- Sn1 Te3 (P4/nmm), (100)-oriented surface, 11.0 Å film: hybrid DFT (HSE06) (remark: doubtful) work function 4.51 eV
- Cu1 Ga1 Ta4 (I422), neutral Cu vacancy defect (Vac_Cu), 24-atom cell, from the pure elements: hybrid DFT (HSE06) (remark: doubtful: it includes the strain energy of another functional's geometry) defect formation energy 2.31 eV
- Yb3Co (Pnma), (100) surface, 3.6 Å film: DFT (PBEsol) density of states within about 0.2 eV of the Fermi level 9.975 states/eV per atom, spin polarisation near the Fermi level -49.44 %, largest spin moment on one atom 0.473 μB
- Mg1 O4 Os1 (Cmmm), (010)-oriented surface, 6.5 Å film: MS-B86bl (remark: doubtful) work function 5.88 eV
- SrClBr (Pm), neutral Cl vacancy (4-fold site), 24-atom cell: DFT (r2SCAN) net spin moment of the cell 1 μB, largest spin moment on one atom 0.030 μB
- Si1 Sn1 (Pmna), (100)-oriented surface, 8.3 Å film, hydrogen-capped: SevenNet-l3i5 (machine-learned potential) surface energy relative to the bulk and H2 molecules 0.418 J/m²
- NiAlS2 (I-42d), (110) surface, 3.7 Å film: DFT-LDA (remark: doubtful: it includes the strain energy of another functional's geometry) surface energy 0.77 J/m2
- As1 Ba1 F1 Hg1 (P4/nmm), (100)-oriented surface, 6.7 Å film: PBEsol+D3(BJ) surface energy 1.10 J/m2